DFT results

According to r2SCAN+rVV10, the (11-26) surface of Al5BiSb4 in R3m (remark: perhaps lowered by a distortion) has an E$_{surf}$ of 0.86 J m-2. At the DFT (r2SCAN) level, Ba$_2$YAlO$_5$(1 0 $\bar{1}$) in No. 11 (remark: may be polar) shows an E$_{surf}$ of 2.05 J m-2. According to DFT (r2SCAN), MgZn$_7$Se$_8$(1 1 0) in No. 216 has an E$_{surf}$ of 0.43 J m-2. At the DFT (r2SCAN) level, Y$_2$InB$_2$(10$\bar{1}$2) in No. 187 shows an E$_{surf}$ of 1.06 J m-2. At the r2SCAN+rVV10 level, cubic K$_2$Sn$_2$O$_3$(3 0 1) (remark: may be polar) shows an E$_{surf}$ of 0.71 J m-2. According to DFT (r2SCAN), the (11-20) surface of YMnCo4 in P-6m2 has an E$_{surf}$ of 2.04 J m-2. At the DFT (r2SCAN) level, the (010) surface of Zn2Re2O9 in C2/m shows an E$_{surf}$ of 0.16 J m-2. According to r2SCAN+rVV10, the (211) surface of (BF3)(PF3) in P213 has an E$_{surf}$ of 0.03 J m-2. According to DFT (r2SCAN), LiBiS$_2$(1 0 0) in No. 62 has an E$_{surf}$ of 0.41 J m-2. At the DFT (r2SCAN) level, the (110) surface of BaTaO3 in Pm-3m shows an E$_{surf}$ of 1.40 J m-2. At the DFT (r2SCAN) level, Zn$_2$GaO$_2$N(11$\bar{2}$0) in No. 186 shows an E$_{surf}$ of 1.45 J m-2. At the DFT (r2SCAN) level, Li$_4$Al$_8$Nb$_3$VN$_{16}$(1 0 1) in No. 4 shows an E$_{surf}$ of 1.78 J m-2.